Mn3As2 in C2/m, (20-1) facet by RPBE → adsorption energy of O by RPBE -0.32 eV
YNaSe2 in R-3m by DFT-r2SCAN → volume 26 Å³ per atom
bixbyite In2O3 in Ia-3, Fe-on-In substitution by the study of a defect (r²SCAN, along one configuration coordinate) → width of the defect's emission band at half its height, at 300 K 0.48 eV, defect's Huang-Rhys factor 16.5
Bi2Au2K in I4/mmm, treated as non-magnetic by DFT-r2SCAN → formation energy -0.1 eV per atom
CaLi2GeO4 in I-42m, (001) facet by DD-RSH-CAM, as a correction to r²SCAN+rVV10 → ionisation energy by DD-RSH-CAM 7.39 eV, electron affinity by DD-RSH-CAM -0.81 eV
Y5Si4 in P41212 by DFT-r2SCAN → mean energy of a set of vacancies 1.19 eV
SiB3 in Imma by DFT-r2SCAN → bulk modulus 163 GPa
SnGa4Sb2Se in I-4, (110) facet by DFT-r2SCAN (remark: may be polar) → surface energy 0.6 J/m²
BiPd6Ca in P4/mmm by DFT-r2SCAN → volume 17 Å³ per atom
Sn3AuSe2 in I4/mmm by r²SCAN+rVV10 → density 7.97 g/cm³, energy above competing phases 44 meV/atom, cohesive energy 3.59 eV/atom, states at Fermi level 0.27 per eV per atom
Al6Mg4O12S in I-43m, (321) facet by DFT-r2SCAN (remark: may be polar) → surface energy 1.8 J/m²
Au2Pd5Sb in I4/mmm, (114) facet by DFT-r2SCAN → work function 5.0 eV
RuLuO4 in P21/c by DFT-HSE06 → calculated band gap 2.2 eV
ZrHf3O in R-3 by DFT-r2SCAN → volume 18 Å³ per atom
Cu3Au-type ZnPt3 by r²SCANh → formation energy -0.4 eV per atom
Ag32RhSn7Se32 in Cm by r²SCAN+rVV10 → bulk modulus 43 GPa
AlCo2Fe2 in I4/mmm, (110) facet by DFT-r2SCAN → work function 4.7 eV
Ga2Ta3N in P4132, (111) facet by DFT-r2SCAN → surface energy 2.0 J/m²
AlIr3Sc2 in Cmmm, (131) facet by DFT-r2SCAN → work function 4.3 eV
α-GeTe in R3m by r²SCAN+rVV10 → energy of the cheapest swap of two unlike atoms 1.26 eV
PrAlGe2 in P-3m1 by DFT-r2SCAN → volume 22 Å³ per atom
Ir5Mg2GeB2 in P4/mbm by DFT-r2SCAN → density 14.20 g/cm³, energy above competing phases -77 meV/atom, cohesive energy 6.06 eV/atom, states at Fermi level 0.12 per eV per atom
Ir2AlO6 in P42/mnm, (101) facet by DFT-r2SCAN → work function 6.6 eV
Ba2Y2O5 in C2/m, N on O's site by r²SCAN, against HSE06's band edges → defect's donor level, below the conduction-band bottom 3.09 eV, defect's acceptor level, above the valence-band top 2.52 eV, defect's deepest level, from the nearer band edge 1.83 eV
VCo2Si in Fm-3m by DFT-r2SCAN → bulk modulus 242 GPa
Bi7GaV24O72 in C2 by DFT-HSE06 → calculated band gap 3.6 eV
ZnMn2N in Cmcm by DFT-r2SCAN → largest atomic moment 3.16 μB, magnetisation 0.00 T, size of the spin polarisation at Fermi level 0.00 %, lead of parallel spins over the best other order -218 meV per magnetic atom
Ga2AsS in P4/mmm, (110) facet by DFT-r2SCAN → adsorption energy of whole H2O in r2SCAN -0.27 eV
Ti4C3 in C2/m, (201) surface by DFT-r2SCAN → work function 3.3 eV
CdAsP in I212121 by r²SCANh → calculated least direct gap 1.87 eV, calculated band gap with spin-orbit coupling 1.29 eV, density 5.09 g/cm³, energy above competing phases 31 meV/atom
InBiO3 in R3c by DFT-HSE06 → calculated band gap 4.2 eV
Hf7SiO16 in Pc by DFT-r2SCAN → magnetic moment 0.0 μB per atom